{"formula": "S vacancy near the a-SiO₂/monolayer-MoS₂ interface", "case": "located in the single layer of MoS₂, 1.5 Å off interface #1", "xc": "TASK", "remark": "one site in one model; shallow levels aren't counted; includes a wider rearrangement of the stack; a broken-symmetry spin state", "thermodynamically stable charge state for a Fermi energy at the VBM of single-layer MoS₂ [e]": 0.00, "stable defect charge at E_C − E_F = 0 in 1L MoS₂ [e]": -1}
{"formula": "Cl on S's site with added H near the interface of amorphous HfO2 on monolayer MoS2", "case": "1.3 Å into the monolayer MoS2 from interface 1", "xc": "r2SCAN+rVV10", "remark": "one site in one model; shallow levels aren't counted", "thermodynamically stable charge state for a Fermi energy at the VBM of single-layer MoS₂ [e]": 2, "stable defect charge at E_C − E_F = 0 in 1L MoS₂ [e]": 0.00}
{"formula": "O dangling bond backed by a single Al near the interface of amorphous Al₂O₃ deposited on monolayer MoS₂", "case": "0.3 Å into the a-Al₂O₃ from interface 2", "xc": "HSE06+D3(BJ)", "remark": "one site in one model; shallow levels aren't counted; a nearby site is lower; a lower state of another sort isn't counted; includes a wider rearrangement of the stack", "thermodynamically stable charge state for a Fermi energy at the VBM of single-layer MoS₂ [e]": 1, "stable defect charge at E_C − E_F = 0 in 1L MoS₂ [e]": -1}